DFT results

Calculations on an isolated Ca⁰–Ca⁰ atom pair (for the lowest-energy unrestricted determinant found) with scalar-relativistic MP2 (remark: less sure, as one determinant describes the pair poorly; unlike r2SCAN's) yield a number of spin-up minus spin-down electrons with the atoms 0.25 Å apart of 0.00. Calculations on the Fe + Tl system (two neutral atoms in free space) (for the lowest-energy unrestricted determinant found) with scalar-relativistic MP2 (remark: unlike r2SCAN's) yield a number of spin-up minus spin-down electrons with the atoms 1.3 Å apart of 5 and a number of spin-up minus spin-down electrons with the atoms 2 Å apart of 5. With scalar-relativistic r2SCAN, we obtain for an isolated pair of neutral Ne and P atoms (lowest electronic state found, spin-unrestricted) a number of spin-up minus spin-down electrons with the atoms 0.35 Å apart of 1, a number of spin-up minus spin-down electrons with the atoms 0.4 Å apart of 1, a number of spin-up minus spin-down electrons with the atoms 0.45 Å apart of 1, a number of spin-up minus spin-down electrons with the atoms 0.5 Å apart of 1, a number of spin-up minus spin-down electrons with the atoms 0.6 Å apart of 1 and a number of spin-up minus spin-down electrons with the atoms 0.7 Å apart of 1. With scalar-relativistic r2SCAN, we obtain for an isolated pair of neutral Mo and Sb atoms (lowest electronic state found, spin-unrestricted) a number of spin-up minus spin-down electrons with the atoms 1.5 Å apart of 3, a number of spin-up minus spin-down electrons with the atoms 1.6 Å apart of 3, a number of spin-up minus spin-down electrons with the atoms 1.8 Å apart of 3 and a number of spin-up minus spin-down electrons with the atoms 2 Å apart of 3.